With r²SCAN, we obtain for La2Pt3Ge (space group P63/mmc) a cell volume per atom of 20.0 Å³/atom.

With r²SCAN, we obtain for Bi4Ba4O11 (space group P-1) a formation enthalpy of -1.98 eV atom⁻¹.

Calculations on Mn2Rh (space group I4/mmm) with r²SCAN yield a density ρ of 8.30 g cm⁻³, a formation energy ΔEcp relative to the most competing phases of 22 meV per atom, an atomisation energy per atom of 4.33 eV atom⁻¹ and a density of states at the Fermi level of 0.35 per eV per atom.

Calculations on Li2TeI6 (space group R-3) with HSE06 yield a calculated E_gap of 2.51 eV.

With r²SCAN, we obtain for NH4NiF3 (space group I4/mcm) a cell volume per atom of 7.4 Å³/atom.

With r²SCAN+rVV10, we obtain for VCr3Cl8 (space group C2/m) a formation enthalpy of -1.52 eV atom⁻¹.

With r²SCAN+rVV10, we obtain for GaNaS2 (space group I-42d) a cell volume per atom of 22.2 Å³/atom.

Calculations on NaSiB3 (space group R-3m) with r²SCAN yield a cell volume per atom of 11.8 Å³/atom.

Calculations on InSc2C MAX phase with r²SCAN yield a cell volume per atom of 18.6 Å³/atom.

Calculations on Ni3NbCa2Sb3 (space group Imm2) with PBE yield a cell volume per atom of 20.6 Å³/atom.

With r²SCAN+rVV10, we obtain for Cd5Cu2Cs4Se8 (space group P-42m) a formation enthalpy of -0.91 eV atom⁻¹.

Calculations on Ag2Na5F8 (space group Immm) with r²SCAN yield a net magnetization of 0.00 Bohr magnetons per atom.

Calculations on Hg2MoSe2 (space group R3m) with HSEsol yield a cell volume per atom of 22.4 Å³/atom.

With r²SCAN, we obtain for ZrSc2Cl4 (space group C2/m) a density ρ of 3.09 g cm⁻³, a formation energy ΔEcp relative to the most competing phases of 6 meV per atom and an atomisation energy per atom of 4.60 eV atom⁻¹.

With a fit to the RPA's screening (on r²SCAN's bands), we obtain for magnesite (MgCO3) an inverse range of the dielectric screening of 1.51 Å⁻¹.

Calculations on CrRbF3 (space group P3121) with r²SCAN+U yield a formation enthalpy of -2.87 eV atom⁻¹.

Calculations on TcRbF5 (space group P4/mmm) with HSE06+D3 yield a formation enthalpy of -2.58 eV atom⁻¹.

Calculations on V5P3N (space group P63/mcm) (spin polarisation off) with r²SCAN yield a density ρ of 5.87 g cm⁻³, an atomisation energy per atom of 5.18 eV atom⁻¹ and a density of states at the Fermi level of 0.88 per eV per atom.

Calculations on HfZnTeO6 (space group P321) with r²SCANh yield a net magnetization of 0.00 Bohr magnetons per atom.

With PBEsol, we obtain for WTiTlO5F (space group Ima2) a formation enthalpy of -2.24 eV atom⁻¹.

With r²SCAN, we obtain for Zr2As (space group C2/m) a cell volume per atom of 20.4 Å³/atom.

Calculations on TcWO4Cl2 (space group I4/mmm) with r²SCAN+rVV10 yield a formation enthalpy of -1.56 eV atom⁻¹.

With r²SCAN+D4, we obtain for Pt3S2Cl2 (space group Immm) a density ρ of 8.39 g cm⁻³ and a formation energy ΔEcp relative to the most competing phases of 5 meV per atom.

With r²SCAN, we obtain for Pt3Cd4Ga2 (space group I4/mmm) a cell volume per atom of 20.2 Å³/atom.